First-principles data

| formula | system | theory | remark | result |
|---|---|---|---|---|
| the MnP-type NiSi(010) / 4 atomic planes of bcc Ta(110) / bcc W(110) junction | listed from the bottom up, matched at 3:11:12 surface cells, strained by up to 0.9%, each crystal's close-packed rows turned from the last one's by 7° then 29° | r2SCAN | an idealized interface; a lower structure may exist | interlayer spacing (between the lower NiSi and the Ta) 2.14 Å; closest Si–Ta contact between the tantalum layer and the NiSi below it 2.58 Å; closest Ni–Ta contact between the tantalum layer and the NiSi below it 2.49 Å |
| hcp/bcc Os(0001)/W(110) heterointerface | lower crystal first, 15:14 ratio of surface cells, max. strain 1%, 11° between close-packed directions of adjacent crystals | r2SCAN | an idealized interface | vertical distance between the facing atomic planes of Os below and W above 2.32 Å; minimum Os–W separation between the underlying Os and the overlying W 2.50 Å |
| bcc Mo(110) / D022 Al3Nb(112) junction | lowest layer listed first, 12 and 3 surface cells matched, strain within 0.7%, close-packed rows parallel | r2SCAN | an idealized interface | interfacial layer separation between the bottom Mo and the top Al3Nb 2.29 Å; nearest-neighbour Mo–Al distance from the lower Mo to the upper Al3Nb 2.63 Å; nearest-neighbour Mo–Nb distance from the lower Mo to the upper Al3Nb 2.71 Å |
| bcc Ta(110)–hcp Ru(0001) contact | lower crystal first, 9:11 ratio of surface cells, max. strain 0.1%, 5° between close-packed directions of adjacent crystals | r2SCAN | an idealized interface | vertical distance between the facing atomic planes of Ta below and Ru above 2.28 Å; minimum Ta–Ru separation between the underlying Ta and the overlying Ru 2.58 Å |
| fcc Rh(111)/ZrN(001)/fcc Rh(111) junction with 4 atomic layers of rock-salt ZrN | films in order from the bottom, supercell of 5/3/5 surface cells, strained ≤ 1.6% to match, close-packed rows of each film at 14° then 14° to those of the film below, no misorientation between the two leads | r2SCAN | an idealized interface | interplanar separation across the lower Rh/ZrN interface 2.61 Å; d_min(Rh-N) between the bottom Rh and the ZrN 3.05 Å; d_min(Rh-Zr) between the bottom Rh and the ZrN 2.60 Å |
| bcc W(110) / 1 atomic plane of hcp Ti(0001) / bcc W(110) junction | listed bottom to top, 15:14:15 surface-cell match, strain ≤ 1.3%, close-packed rows parallel | r2SCAN | an idealized interface; a layer is distorted or partly rebuilt | interfacial separation between Ti and the underlying W 2.26 Å; shortest W–Ti distance across the interface between the lower W and the Ti layer 2.69 Å |
| fcc Cu(111) / 4 atomic planes of fcc Rh(111) / fcc Cu(111) junction | ordered from bottom to top, strained by ≤ 3.9%, parallel close-packed rows, top and bottom leads aligned | r2SCAN | an idealized interface | interplanar spacing across the interface between Rh and the upper Cu 2.17 Å; shortest interatomic distance between the Rh layer and the Cu above it 2.63 Å |
| CsCl-type RhAl(110) / C11b WSi2(110) junction | lower crystal first, 11:8 ratio of surface cells, max. strain 2.1%, 13° between close-packed directions of adjacent crystals | r2SCAN | an idealized interface | interlayer spacing (between the lower RhAl and the upper WSi2) 2.32 Å; shortest Al-Si nearest-neighbor distance from the bottom RhAl to the top WSi2 2.55 Å; shortest Al-W nearest-neighbor distance from the bottom RhAl to the top WSi2 2.56 Å; shortest Rh-Si nearest-neighbor distance from the bottom RhAl to the top WSi2 2.39 Å; shortest Rh-W nearest-neighbor distance from the bottom RhAl to the top WSi2 2.50 Å |
| the fcc Ir(111) / 7 atomic planes of Ta-terminated rock-salt TaN(111) / fcc Ir(111) junction | listed from the bottom up, matched at 4:3:4 surface cells, strained by up to 0.7%, each crystal's close-packed rows turned from the last one's by 30° then 30°, the two leads twinned | r2SCAN | an idealized interface | interplanar separation across the TaN/upper Ir interface 2.22 Å; nearest-neighbor N-Ir distance (shortest) across the upper TaN/Ir interface 3.57 Å; nearest-neighbor Ta-Ir distance (shortest) across the upper TaN/Ir interface 2.47 Å |
| the fcc Cu(111) / Sc-terminated CrB-type ScSi(010) junction | listed from the bottom up, matched at 16:6 surface cells, strained by up to 0.9%, each crystal's close-packed rows turned from the last one's by 5° | r2SCAN | an idealized interface | interfacial layer separation between the bottom Cu and the top ScSi 2.18 Å; nearest-neighbour Cu–Si distance from the lower Cu to the upper ScSi 2.38 Å; nearest-neighbour Cu–Sc distance from the lower Cu to the upper ScSi 2.50 Å |
| contact between the (110) face of body-centered cubic molybdenum and the (001) face of RhSi in the B20 structure | lower crystal first, 6:2 ratio of surface cells, max. strain 2.5%, 13° between close-packed directions of adjacent crystals | r2SCAN | an idealized interface | interfacial layer separation between the bottom Mo and the top RhSi 2.45 Å; nearest-neighbour Mo–Si distance from the lower Mo to the upper RhSi 2.55 Å; nearest-neighbour Mo–Rh distance from the lower Mo to the upper RhSi 2.62 Å |
| bcc Mo(110) / 4 atomic planes of bcc Ta(110) / hcp Ru(0001) junction | stacking sequence from the bottom, 5:5:6 surface-cell match, coherency strain at most 2.6%, relative azimuthal rotation of close-packed rows between neighbours 0° then 19° | r2SCAN | an idealized interface | interplanar spacing across the interface between Ta and the upper Ru 2.33 Å; shortest interatomic distance between the Ta layer and the Ru above it 2.51 Å |
| fcc-Rh(111)/bcc-W(110)/fcc-Rh(111) double interface enclosing 4 atomic planes of W | stack listed bottom to top, 6:5:6 surface unit cells, maximum strain 2.6%, twist between close-packed rows of successive crystals 19° then 19°, leads twinned | r2SCAN | an idealized interface | interfacial separation between W and the underlying Rh 2.24 Å; shortest Rh–W distance across the interface between the lower Rh and the W layer 2.44 Å |
| Al-terminated θ-CuAl2(110) / 1 atomic plane of rock-salt TiN(001) / Al-terminated θ-CuAl2(110) junction | stacking sequence from the bottom, 5:12:5 surface-cell match, coherency strain at most 2.8%, relative azimuthal rotation of close-packed rows between neighbours 16° then 16° | r2SCAN | an idealized interface | d_interlayer (bottom CuAl2/TiN) 2.25 Å; nearest-neighbor Al-N distance (shortest) across the lower TiN/CuAl2 interface 1.93 Å; nearest-neighbor Al-Ti distance (shortest) across the lower TiN/CuAl2 interface 2.70 Å; nearest-neighbor Cu-N distance (shortest) across the lower TiN/CuAl2 interface 2.11 Å; nearest-neighbor Cu-Ti distance (shortest) across the lower TiN/CuAl2 interface 2.67 Å |
| hcp Ru(0001) / 3 atomic planes of Ta-terminated rock-salt TaN(111) / hcp Ru(0001) junction | stacking sequence from the bottom, 4:3:4 surface-cell match, coherency strain at most 0.3%, relative azimuthal rotation of close-packed rows between neighbours 30° then 30° | r2SCAN | an idealized interface | interplanar separation across the lower Ru/TaN interface 2.20 Å; d_min(Ru-N) between the bottom Ru and the TaN 3.60 Å; d_min(Ru-Ta) between the bottom Ru and the TaN 2.46 Å |
| Si-terminated fluorite CoSi2(111) / 4 atomic planes of bcc Mo(110) / Si-terminated fluorite CoSi2(111) junction | films in order from the bottom, supercell of 8/15/8 surface cells, strained ≤ 3% to match, close-packed rows of each film at 5° then 5° to those of the film below, no misorientation between the two leads | r2SCAN | an idealized interface | interlayer spacing (between the Mo and the upper CoSi2) 2.06 Å; shortest Mo-Si nearest-neighbor distance between the Mo film and the top CoSi2 2.38 Å; shortest Mo-Co nearest-neighbor distance between the Mo film and the top CoSi2 2.73 Å |
| the bcc Mo(110) / W-terminated W5Si3-type W5Si3(110) junction | listed from the bottom up, matched at 18:4 surface cells, strained by up to 2.3%, each crystal's close-packed rows turned from the last one's by 7° | r2SCAN | an idealized interface | interfacial layer separation between the bottom Mo and the top W5Si3 2.42 Å; nearest-neighbour Mo–Si distance from the lower Mo to the upper W5Si3 2.60 Å; nearest-neighbour Mo–W distance from the lower Mo to the upper W5Si3 2.41 Å |
| the fcc Cu(111) / L12 Zr3Al(111) junction | listed from the bottom up, matched at 19:3 surface cells, strained by up to 1.4%, each crystal's close-packed rows turned from the last one's by 7° | r2SCAN | an idealized interface | interfacial layer separation between the bottom Cu and the top Zr3Al 2.35 Å; nearest-neighbour Cu–Al distance from the lower Cu to the upper Zr3Al 2.46 Å; nearest-neighbour Cu–Zr distance from the lower Cu to the upper Zr3Al 2.61 Å |
| Cu/Ti/Cu trilayer of fcc Cu(111) and hcp Ti(0001), the Ti being 4 atomic planes thick | stack listed bottom to top, 4:3:4 surface unit cells, maximum strain 0.4%, twist between close-packed rows of successive crystals 30° then 30°, leads twinned | r2SCAN | an idealized interface | interfacial separation between Ti and the underlying Cu 2.27 Å; shortest Cu–Ti distance across the interface between the lower Cu and the Ti layer 2.49 Å |
| bcc Mo(110) / bcc W(110) junction | listed from the bottom up, strained by up to 0.3%, each crystal's close-packed rows turned from the last one's by 32° | r2SCAN | an idealized interface | vertical distance between the facing atomic planes of Mo below and W above 2.23 Å; minimum Mo–W separation between the underlying Mo and the overlying W 2.67 Å |
| hcp Ti(0001) / C54 TiSi2(001) junction | lowermost crystal listed first, lattice-matched at 19:7 surface cells with up to 0.9% strain, close-packed rows rotated in plane by 11° from the preceding crystal's, axes a, b, c in order of increasing length | r2SCAN | an idealized interface | interfacial layer separation between the bottom Ti and the top TiSi2 2.19 Å; nearest-neighbour Ti–Si distance from the lower Ti to the upper TiSi2 2.56 Å; shortest Ti-Ti distance (between the lower Ti and the upper TiSi2) 2.73 Å |
| (111) interface with fcc Rh below and fcc Al above | layers bottom-up, max. strain 2.6%, close-packed directions parallel | r2SCAN | an idealized interface | vertical distance between the facing atomic planes of Rh below and Al above 1.94 Å; minimum Rh–Al separation between the underlying Rh and the overlying Al 2.51 Å |
| hcp ruthenium(0001) / CsCl-structured OsSi(110) | lowest layer listed first, 15 and 8 surface cells matched, strain within 1.2%, close-packed rows parallel | r2SCAN | an idealized interface | interfacial layer separation between the bottom Ru and the top OsSi 2.19 Å; nearest-neighbour Ru–Si distance from the lower Ru to the upper OsSi 2.45 Å; nearest-neighbour Ru–Os distance from the lower Ru to the upper OsSi 2.63 Å |
| bcc W(110)/N-terminated NaCl-type TiN(111) (11 atomic layers)/bcc W(110) stack | listed bottom to top, 10:9:10 surface-cell match, strain ≤ 1.3%, close-packed rows parallel | r2SCAN | an idealized interface | interplanar separation across the TiN/upper W interface 1.25 Å; nearest-neighbor N-W distance (shortest) across the upper TiN/W interface 2.08 Å; nearest-neighbor Ti-W distance (shortest) across the upper TiN/W interface 2.95 Å |